Computed values

At the r2SCAN with HSE06 band edges level, v_Ga in defect chalcopyrite ZnGa₂Se₄ (space group #82) (Wyckoff position 2b at (0, 0, 0.5)) (remark: further charges may be stable) shows a ZPL position for electron capture by a center of charge +1 of 1.53 eV and a relaxation energy E_rel (electron capture, initial charge +1) of 1.35 eV. At the DFT (r2SCAN) level, a (001)-oriented Cu₃GaAl₂Se₆ surface (space group #5) (outermost layer CuAlSe₂, subsurface CuGaSe₂, CuAlSe₂ and CuAlSe₂, from the bulk band edges) shows an ionization energy of 5.23 eV. At the r2SCAN with HSE06 band edges level, v_O in SrZn₂(AsO₄)₂ (space group #14) (4e Wyckoff site, (x, y, z) = (0.06, 0.63, 0.62)) (remark: further charges may be stable) shows a (2+/0) level relative to the valence band maximum of 1.83 eV and a (2+/0) level's depth below the conduction band minimum of 3.25 eV. At the DFT (r2SCAN) level, the random-alloy phase of YMg₀.₅Zn₀.₅ (space group #221) shows an E_form of -0.23 eV per atom. At the hybrid DFT (HSE06) level, a (001)-oriented Ag₂CuAsS₄ surface (space group #82) (outermost layer Cu (out of AgCu), subsurface 2 S, from the bulk band edges) shows an ionization energy of 5.79 eV. According to r2SCAN with HSE06 band edges, Cr_Cu in Y₃CuGeSe₇ (space group #173) (growth conditions giving the lowest defect formation energy) (remark: further charges may be stable) has a formation energy at the VBM for charge state +3 of -0.43 eV, a formation energy at the VBM for charge state +2 of -0.86 eV and a formation energy at the VBM for charge state +1 of 0.23 eV. At the DFT (r2SCAN) level, Na diffusing interstitially in β-Ga₂O₃ (+1 charge state) (remark: this method missed its lab check) shows a migration energy barrier in the [0 1 0] direction of 0.38 eV. According to r2SCAN with HSE06 band edges, Ba₂Hf₃O₈ (space group #12) (remark: only lower bounds) has a p-type doping limit above the VBM of 1.21 eV and an n-type Fermi-level limit below the conduction band edge of 0.17 eV.